{"formula": "bare Si(111), with adatoms and rest atoms (2×2)", "case": "C atom (bonded to 2 C and N) of intact adsorbed aniline, coverage 0.65 per nm²", "xc": "PBEsol ΔSCF on r2SCAN+rVV10 geometries", "remark": "the real surface's full reconstruction is left out", "core-level C 1s binding energy (from the vacuum level of the adsorbate-free surface, calibrated to one measured line) [eV]": 290.15}
{"formula": "initially bare m-HfO₂(1̄11) in which O has been exchanged for S, 6.9 per nm²", "case": "recoil ejection of HfS from the surface, outward-normal kick to the whole HfS group incl. shared ligands, 4 Hf-S and 1 S-Hf bonds to the surface, Hf 1.21 Å below the highest atom, 1.31 nm² cell, 0 K", "xc": "r²SCAN", "mean length of its Hf-S bonds to the surface (before the kick) [Å]": 2.49, "length of its S-Hf bond to the surface (before the kick) [Å]": 2.44, "Hf-S bond length within the group (before the kick) [Å]": 2.39, "total Bader charge of the group (before the kick) [e]": 1.08, "Bader charge of the kicked Hf (before the kick) [e]": 2.11, "mean Bader charge of the Hf bonded to it (before the kick) [e]": 2.38}
{"formula": "gas-phase abstraction Al(CH₃CH(CH₃)O)(CH₃)₂ + H → Al(CH₃CH(CH₂)O)(CH₃)₂ + H₂", "xc": "PW6B95-D3(BJ)//ωB97X-D3(BJ)", "remark": "the same calculation in ωB97M-V missed its lab check on activation energies", "activation enthalpy at 298 K (from separated reactants, doublet path) [kJ/mol]": 23.4}
{"formula": "reaction Ni(iPr-dad)2(g) + 2 SiH3CH3(g) → NiSi2(s) + 2 iPr-dad(g) + C2H2(g) + 5 H2(g)", "case": "iPr-dad: 1,4-diisopropyl-1,4-diazabutadiene", "xc": "r2SCAN+rVV10//rev-vdW-DF2", "remark": "this method missed its lab check, putting depositions too far uphill", "electronic reaction energy [eV]": 3.88, "reaction free energy with each gas at 1 bar (200 °C) [eV]": 0.10, "reaction free energy with each gas at 1 bar (300 °C) [eV]": -0.57, "reaction free energy with each gas at 1 bar (400 °C) [eV]": -1.24}
{"formula": "OH-covered β-Ga₂O₃(010) (terminal hydroxyl density 5.8 nm⁻², bridging hydroxyl density 5.8 nm⁻²)", "case": "C atom (in C2H5O; bonded to 3 H and C) of the adsorbed product of the step OH* + EtOH → OEt* + H2O, coverage = 0.73/nm2", "xc": "HSE06 ΔSCF on r2SCAN+rVV10 geometries", "remark": "its lab check passed, but had no case like this; the product may have lower forms", "core-level C 1s binding energy (from the vacuum level of the adsorbate-free surface, calibrated to one measured line) [eV]": 289.70}
{"formula": "[Ce(C₃H₆NO₂)(H₂O)₆]²⁺(aq)", "case": "distorted dodecahedral, doublet, ligand bound by 2 carboxyl O; ligand, in any protonation state: β-alaninate", "xc": "B3LYP-D4/C-PCM with no outer waters", "O-H bond length of the most positive H [Å]": 0.971, "zero-point energy [kJ/mol]": 625.7, "coordination number of Ce": 8}
{"formula": "gaseous Si(OMe)3(Me-amd)", "case": "name: (N,N'-dimethylacetamidinato)trimethoxysilane", "xc": "ωB97M-V//ωB97X-D3(BJ)", "remark": "not checked against measurements", "vertical ionization energy [eV]": 8.08, "adiabatic ionization energy [eV]": 7.56}
{"formula": "a parallel bilayer of GaSe-type GaTe midway between AbbA BccB and AbbA CaaC stacking", "case": "sites lettered from the bottom, anions in capitals", "xc": "r2SCAN+rVV10", "remark": "not checked against measurements", "energy relative to AbbA BccB stacking [meV per unit cell]": 17.73, "interlayer spacing between the facing atomic planes [Å]": 3.692}